Compound; Space group; System; Method; Remark; Energy of substitution [eV]
Hf6VBi2; P31m; P substituting for Bi, 1 in 6; r2SCAN+SOC; doubtful: it includes the strain energy of another functional's geometry; -1.85